When the gas-phase abstraction Pt(CH3)3Cp + H → Pt(CH2)(CH3)2Cp + H2 is calculated with ωB97M-V//ωB97X-D3(BJ) (remark: this method missed its lab check on transition metals' reaction enthalpies), the Gibbs energy of reaction at 100 °C and 1 bar is -22.3 kJ/mol, the Gibbs energy of reaction at 200 °C and 1 bar is -25.3 kJ/mol, the Gibbs energy of reaction at 300 °C and 1 bar is -28.5 kJ/mol and the Gibbs energy of reaction at 400 °C and 1 bar is -31.8 kJ/mol.